| Crystal | Space group | System | Method | Remark | Result |
|---|---|---|---|---|---|
| BiAuSeS | No. 160 | electrons in the conduction band | HSE06+SOC | - | S (900 K, doping 1e+18 cm⁻³) -217 uV/K; S (900 K, doping 1e+19 cm⁻³) -303 uV/K; S (900 K, doping 1e+20 cm⁻³) -145 uV/K |
| In₂ZrBr₆ | No. 128 | electrons in the conduction band | HSE06+SOC | - | S (900 K, doping 1e+18 cm⁻³) -745 uV/K; S (900 K, doping 1e+19 cm⁻³) -547 uV/K; S (900 K, doping 1e+20 cm⁻³) -350 uV/K; S (900 K, doping 1e+21 cm⁻³) -160 uV/K |
| CaScAlSiO₆ | No. 5 | mobile holes (h⁺) | r²SCAN+SOC | The holes are so heavy that they may hop rather than move in bands, which the calculation assumes | S (900 K, doping 1e+18 cm⁻³) 817 uV/K; S (900 K, doping 1e+19 cm⁻³) 619 uV/K; S (900 K, doping 1e+20 cm⁻³) 420 uV/K; S (900 K, doping 1e+21 cm⁻³) 219 uV/K |
| PbZrO₃ | No. 32 | mobile holes (h⁺) | HSE06+SOC | - | S (900 K, doping 1e+18 cm⁻³) 707 uV/K; S (900 K, doping 1e+19 cm⁻³) 509 uV/K; S (900 K, doping 1e+20 cm⁻³) 313 uV/K; S (900 K, doping 1e+21 cm⁻³) 131 uV/K |
| Cu₂InGaTe₄ | No. 121 | electrons in the conduction band | HSE06+SOC | - | S (900 K, doping 1e+18 cm⁻³) -345 uV/K; S (900 K, doping 1e+19 cm⁻³) -306 uV/K; S (900 K, doping 1e+20 cm⁻³) -139 uV/K |
| double perovskite Ba₂MgMoO₆ | - | electrons in the conduction band | HSE06+SOC | - | S (900 K, doping 1e+18 cm⁻³) -760 uV/K; S (900 K, doping 1e+19 cm⁻³) -562 uV/K; S (900 K, doping 1e+20 cm⁻³) -364 uV/K; S (900 K, doping 1e+21 cm⁻³) -174 uV/K |
| Ag₃Ga₃SiSe₈ | No. 81 | electrons in the conduction band | r²SCAN+SOC | - | S (900 K, doping 1e+18 cm⁻³) -413 uV/K; S (900 K, doping 1e+19 cm⁻³) -224 uV/K; S (900 K, doping 1e+20 cm⁻³) -82 uV/K |
| beta-quartz-type BeF₂ | - | mobile holes (h⁺) | r²SCAN+SOC | The holes are so heavy that they may hop rather than move in bands, which the calculation assumes | S (900 K, doping 1e+18 cm⁻³) 917 uV/K; S (900 K, doping 1e+19 cm⁻³) 719 uV/K; S (900 K, doping 1e+20 cm⁻³) 521 uV/K; S (900 K, doping 1e+21 cm⁻³) 321 uV/K |